## amorphous In-Zn-O with In:Zn = 1:1, Zn atom (bonded to 4 O; 3.00 Å from the defect) at an O vacancy (charge 0; the missing O was bonded to 3 In; nearest metals In at 1.8 Å, In at 1.9 Å, In at 2.7 Å, Zn at 3.0 Å and Zn at 3.3 Å)
HSE06 on r2SCAN geometries results
remark: such values missed their lab check; a learned potential made the glass
C_Q(⁶⁷Zn): 24.1 MHz

## amorphous In-Ga-Zn oxide (In:Ga:Zn = 1:1:4), Zn atom (bonded to 4 O; 3.59 Å from the defect) at an O vacancy holding one H (charge +1; as H on metal; the missing O was bonded to 2 Ga and 1 Zn; nearest metals Zn at 1.9 Å, Ga at 1.9 Å, Ga at 1.9 Å, Ga at 3.2 Å and Ga at 3.4 Å)
HSE06 on r2SCAN geometries results
remark: such values missed their lab check; a learned potential made the glass
C_Q(⁶⁷Zn): -18.9 MHz

## non-crystalline InGaZnO₄, Zn atom (bonded to 5 O; 2.66 Å from the defect) at interstitial H (charge -1; as a hydroxyl; nearest metals Ga at 2.3 Å, Ga at 2.4 Å, Zn at 2.4 Å, In at 2.6 Å and Zn at 2.7 Å)
r²SCAN results
remark: such values missed their lab check; a learned potential made the glass; it may ionize in a larger cell; metals trap two of the electrons, and in HSE06 such forms are almost never as stable as charge +1; includes a lasting rearrangement of the glass
C_Q(⁶⁷Zn): 22.1 MHz
η (EFG): 0.82

## amorphous In-Zn-O with In:Zn = 1:2, Zn atom (bonded to 4 O; 3.60 Å from the defect) at an O vacancy holding two H (charge 0; as two H on metals; the missing O was bonded to 4 In; nearest metals In at 2.3 Å, In at 2.6 Å, In at 2.6 Å, In at 2.8 Å and Zn at 3.0 Å)
HSE06 on r2SCAN geometries results
remark: such values missed their lab check; a learned potential made the glass
C_Q(⁶⁷Zn): 33.8 MHz

## amorphous In-Ga-Zn oxide (In:Ga:Zn = 1:3:6), Zn atom (bonded to 4 O at 1.90 to 2.16 Å), defect-free, quenched sample 3
LAK on r2SCAN geometries results
remark: such values missed their lab check; a learned potential made the glass
C_Q(⁶⁷Zn): 32.3 MHz

## amorphous 3:1:2 indium-gallium-zinc oxide, Zn atom (bonded to 4 O; 3.22 Å from the defect) at an O vacancy holding one H (charge +1; as H on metal; the missing O was bonded to 3 In and 1 Ga; nearest metals In at 2.0 Å, In at 2.2 Å, In at 2.3 Å, Ga at 2.8 Å and Zn at 3.2 Å)
r²SCAN results
remark: such values missed their lab check; a learned potential made the glass
C_Q(⁶⁷Zn): 12.9 MHz
η (EFG): 0.42

## amorphous 2:2:1 indium-gallium-zinc oxide, Zn atom (bonded to 4 O at 1.93 to 2.15 Å), defect-free, quenched sample 7
r²SCAN results
remark: such values missed their lab check; a learned potential made the glass
C_Q(⁶⁷Zn): 23.2 MHz
η (EFG): 0.60

## amorphous In-Zn-O with In:Zn = 1:5, Zn atom (bonded to 4 O; 2.98 Å from the defect) at interstitial H (charge +1; as a hydroxyl; nearest metals Zn at 2.4 Å, Zn at 2.5 Å, Zn at 2.6 Å, Zn at 2.6 Å and Zn at 2.7 Å)
HSE06 on r2SCAN geometries results
remark: such values missed their lab check; a learned potential made the glass; includes a lasting rearrangement of the glass
C_Q(⁶⁷Zn): -14.7 MHz

## amorphous 1:1:2 indium-gallium-zinc oxide, Zn atom (neighbours O at 1.95, 2.00 and 2.03 Å; H at 1.69 Å; nearest metal In at 2.85 Å; 1.69 Å from the defect) at interstitial H (charge -1; as H on metal; nearest metals Zn at 1.7 Å, In at 1.9 Å, Ga at 2.9 Å, Zn at 3.4 Å and Zn at 3.5 Å)
LAK on r2SCAN geometries results
remark: such values missed their lab check; a learned potential made the glass; usually not the lowest form at this charge
C_Q(⁶⁷Zn): 21.9 MHz
η (EFG): 0.48

## amorphous 4:1:1 indium-gallium-zinc oxide, Zn atom (neighbours O at 1.90, 1.96, 2.02 and 2.08 Å; nearest metal Ga at 2.93 Å; 3.48 Å from the defect) at interstitial H (charge +1; as a hydroxyl; nearest metals Zn at 2.3 Å, In at 2.6 Å, Ga at 2.7 Å, In at 2.7 Å and In at 2.9 Å)
LAK on r2SCAN geometries results
remark: such values missed their lab check; a learned potential made the glass; includes a lasting rearrangement of the glass
C_Q(⁶⁷Zn): -24.2 MHz
η (EFG): 0.17

## amorphous In-Zn-O with In:Zn = 1:3, Zn atom (bonded to 4 O at 1.98 to 2.05 Å), defect-free, quenched sample 1
r²SCAN results
remark: such values missed their lab check; a learned potential made the glass
C_Q(⁶⁷Zn): 21.4 MHz
η (EFG): 0.27

## amorphous 2:1:3 indium-gallium-zinc oxide, Zn atom (bonded to 4 O at 1.95 to 2.06 Å) (the lower in coupling of 2 such), defect-free, quenched sample 1
r²SCAN results
remark: such values missed their lab check; a learned potential made the glass
C_Q(⁶⁷Zn): 15.9 MHz
η (EFG): 0.47

## amorphous Ga-Zn oxide (Ga:Zn = 1:1), Zn atom (bonded to 4 O; 3.80 Å from the defect) at an O vacancy (charge 0; the missing O was bonded to 2 Ga and 2 Zn; nearest metals Zn at 1.7 Å, Ga at 1.8 Å, Ga at 1.8 Å, Zn at 2.6 Å and Zn at 3.1 Å)
HSE06 on r2SCAN geometries results
remark: such values missed their lab check; a learned potential made the glass
C_Q(⁶⁷Zn): -18.5 MHz

## amorphous 1:3:2 indium-gallium-zinc oxide, Zn atom (bonded to 4 O; 3.34 Å from the defect) at an O vacancy holding two H (charge 0; as two H on metals; the missing O was bonded to 2 Ga and 1 Zn; nearest metals Ga at 1.7 Å, Zn at 2.0 Å, Ga at 2.0 Å, Ga at 3.1 Å and In at 3.4 Å)
HSE06 on r2SCAN geometries results
remark: such values missed their lab check; a learned potential made the glass; the sign means little, as η is near 1
C_Q(⁶⁷Zn): -25.2 MHz

## amorphous 5:1:3 indium-gallium-zinc oxide, Zn atom (bonded to 4 O; 3.97 Å from the defect) at an O vacancy holding two H (charge 0; as two H on metals; the missing O was bonded to 3 In and 1 Zn; nearest metals In at 2.0 Å, In at 2.5 Å, Zn at 2.5 Å, In at 2.7 Å and In at 2.8 Å)
r²SCAN results
remark: such values missed their lab check; a learned potential made the glass; includes a lasting rearrangement of the glass
C_Q(⁶⁷Zn): 18.6 MHz
η (EFG): 0.12

## amorphous Ga-Zn-O with Ga:Zn = 1:5, Zn atom (bonded to 4 O; 3.53 Å from the defect) at an O vacancy holding one H (charge -1; as H on metal; the missing O was bonded to 4 Zn; nearest metals Zn at 1.7 Å, Zn at 2.1 Å, Zn at 2.2 Å, Zn at 2.7 Å and Ga at 3.1 Å)
r²SCAN results
remark: such values missed their lab check; a learned potential made the glass; it may ionize in a larger cell; metals trap two of the electrons, and in HSE06 such forms are almost never as stable as charge +1
C_Q(⁶⁷Zn): -21.0 MHz
η (EFG): 0.52